Calculated properties

[DFT-PBEsol] cubic Mg3Cd5C4 in P-43m (remark: doubtful: the cell and its end members may not have kept one structure): enthalpy of mixing ΔH_mix from the Fm-3m end members Mg2C and Cd2C = -34.60 meV per atom